Simulation summary

formula  space group  case  theory  result
Ruddlesden–Popper Cs3Cd2Cl7  -  -  r2SCAN  volume 31.8 Å³ per atom
tetragonal ordered AgIn0.5Ga0.5Te2  I-4, tetragonal  P = 8 GPa  HSE06  lattice constant a 6.183 Å; lattice constant c 11.89 Å; density 6.653 g/cm³; mean distance to the nearest neighbour 2.594 Å; shortest distance from Ga to its first shell of neighbours 2.542 Å; longest distance from Ga to its first shell of neighbours 2.542 Å